Simulation summary

Task: estimate the HSE06 result for a (010) film of Y2CuTe (about 11 Å thick (on the ordered crystal's own axes), with S for the outermost Te).
Answer: electronic density of states near the Fermi level (within about 0.2 eV) 0.531 states/eV per atom

Task: estimate the LDA result for the (110) surface of CrIr2Zn (space group P4/mmm) (9.6 Å film).
Answer: electronic density of states near the Fermi level (within about 0.2 eV) 0.748 states/eV per atom

Task: estimate the r2SCAN result for an YMn2B2(100) slab (space group #139) (d_slab = 6.9 Å).
Answer: electronic density of states near the Fermi level (within about 0.2 eV) 0.644 states/eV per atom, spin polarization P close to the Fermi level -37.50 % and maximum local spin moment 3.373 μ_B

Q: What does LDA give for Hf2Au3 (space group #129)?
A: The electronic density of states near the Fermi level (within about 0.2 eV) is 0.375 states/eV per atom.

Q: What does r2SCAN give for the (11-20) surface of IrCo3 (space group P-6m2) (5.2 Å film)?
A: The electronic density of states near the Fermi level (within about 0.2 eV) is 0.934 states/eV per atom, the spin polarization P close to the Fermi level is -42.57 % and the maximum local spin moment is 2.169 μ_B.

Q: What does HSE06 give for the (110) surface of TiAuCuIn (space group F-43m) (9.0 Å film)?
A: The electronic density of states near the Fermi level (within about 0.2 eV) is 0.414 states/eV per atom.

Task: estimate the r2SCAN result for a Mg2Pd3Sn(10-10) slab (space group #164) (d_slab = 3.9 Å) (remark: doubtful).
Answer: electronic density of states near the Fermi level (within about 0.2 eV) 0.324 states/eV per atom

Task: estimate the PBEsol result for a Nb2Te(001) slab (space group #12) (d_slab = 9.5 Å).
Answer: electronic density of states near the Fermi level (within about 0.2 eV) 0.399 states/eV per atom

Task: estimate the r2SCAN+D3(BJ)-ATM result for the (10-10) surface of MgVN2 (space group R-3m) (5.0 Å film).
Answer: electronic density of states near the Fermi level (within about 0.2 eV) 0.171 states/eV per atom, spin polarization P close to the Fermi level 33.46 % and maximum local spin moment 1.012 μ_B

Q: What does PBEsol give for a NbWGe2Si2(100) slab (space group #12) (d_slab = 8.1 Å)?
A: The electronic density of states near the Fermi level (within about 0.2 eV) is 0.567 states/eV per atom.

Task: estimate the HSE06 result for an Y2PtIn(110) slab (space group #123) (d_slab = 12.5 Å).
Answer: electronic density of states near the Fermi level (within about 0.2 eV) 0.568 states/eV per atom

Q: What does TM give for Ir3Pt (space group #166)?
A: The electronic density of states near the Fermi level (within about 0.2 eV) is 1.087 states/eV per atom and the avg. Fermi velocity v_F is 5.203 10⁵ m/s.

Q: What does HSE06 give for a TaRh(101) slab (space group #123) (d_slab = 18.2 Å)?
A: The electronic density of states near the Fermi level (within about 0.2 eV) is 0.593 states/eV per atom.

Q: What does r2SCAN give for Ag7In3 (space group #12)?
A: The electronic density of states near the Fermi level (within about 0.2 eV) is 0.260 states/eV per atom.

Task: estimate the HSE06 result for a MgLa2(001) slab (space group #63) (d_slab = 5.7 Å) (remark: doubtful: the cells may differ in a second way, such as a distortion that only some of them made, so their differences needn't come from the stated change).
Answer: electronic density of states near the Fermi level (within about 0.2 eV) 1.011 states/eV per atom

Q: What does MS0 give for NbRhNi (space group #38)?
A: The electronic density of states near the Fermi level (within about 0.2 eV) is 0.574 states/eV per atom.

Task: estimate the HSE06 result for the (100) surface of SrPdZnSn2 (space group P4/nmm) (4.5 Å film).
Answer: electronic density of states near the Fermi level (within about 0.2 eV) 0.436 states/eV per atom

Q: What does r2SCAN give for a Mg5ZnGa4(110) slab (space group #123) (d_slab = 4.7 Å)?
A: The electronic density of states near the Fermi level (within about 0.2 eV) is 0.326 states/eV per atom.

Task: estimate the HSE06 result for a Sr3Au2Sn2(001) slab (space group #12) (d_slab = 7.6 Å).
Answer: electronic density of states near the Fermi level (within about 0.2 eV) 0.753 states/eV per atom

Task: estimate the PBEsol result for a PdNi2Sn4(001) slab (space group #12) (d_slab = 15.2 Å).
Answer: electronic density of states near the Fermi level (within about 0.2 eV) 0.567 states/eV per atom

Q: What does PBEsol give for the (110) surface of Pd3In2Sb (space group Cmcm) (12.2 Å film)?
A: The electronic density of states near the Fermi level (within about 0.2 eV) is 0.480 states/eV per atom.

Task: estimate the HISS+SOC result for a (010)-oriented film of Al2Cu (around 8 Å thick, {110} surface in the parent cubic setting, substitutional Co on the outermost Cu sites) (remark: doubtful).
Answer: electronic density of states near the Fermi level (within about 0.2 eV) 0.309 states/eV per atom

Task: estimate the LDA result for a FeCo5(10-10) slab (space group #189) (d_slab = 3.7 Å).
Answer: electronic density of states near the Fermi level (within about 0.2 eV) 1.326 states/eV per atom and maximum local spin moment 2.486 μ_B

Q: What does HSE06 give for InGa3N2Sb2 (space group R3m)?
A: The electronic density of states near the Fermi level (within about 0.2 eV) is 0.172 states/eV per atom.

Task: estimate the r2SCAN result for NbMo3 (space group #166).
Answer: electronic density of states near the Fermi level (within about 0.2 eV) 0.468 states/eV per atom and avg. Fermi velocity v_F 7.657 10⁵ m/s

Task: estimate the PBEsol result for the (100) surface of Ir3Ni7 (space group C2/m) (12.6 Å film).
Answer: electronic density of states near the Fermi level (within about 0.2 eV) 1.832 states/eV per atom

Q: What does r2SCAN give for a UCuGa(11-20) slab (space group #194) (d_slab = 6.9 Å)?
A: The electronic density of states near the Fermi level (within about 0.2 eV) is 0.960 states/eV per atom, the spin polarization P close to the Fermi level is 32.46 % and the maximum local spin moment is 2.574 μ_B.

Q: What does LDA give for MgGa3 (space group #221)?
A: The electronic density of states near the Fermi level (within about 0.2 eV) is 0.352 states/eV per atom and the avg. Fermi velocity v_F is 12.45 10⁵ m/s.

Task: estimate the HSE06 result for a Pd2Ni2Zn3(10-11) slab (space group #166) (d_slab = 3.5 Å).
Answer: electronic density of states near the Fermi level (within about 0.2 eV) 0.234 states/eV per atom

Task: estimate the HSE03 result for a CoAuAgSn2(11-20) slab (space group #156) (d_slab = 4.3 Å).
Answer: electronic density of states near the Fermi level (within about 0.2 eV) 0.267 states/eV per atom and maximum local spin moment 1.979 μ_B

Task: estimate the r2SCAN result for a (110)-oriented film of GdPdBi (roughly 12 Å in thickness, outermost Gd sites occupied by La).
Answer: electronic density of states near the Fermi level (within about 0.2 eV) 0.110 states/eV per atom, spin polarization P close to the Fermi level 26.94 % and maximum local spin moment 7.051 μ_B

Q: What does r2SCAN give for a Ni2MoGe3(010) slab (space group #26) (d_slab = 8.8 Å)?
A: The electronic density of states near the Fermi level (within about 0.2 eV) is 0.697 states/eV per atom.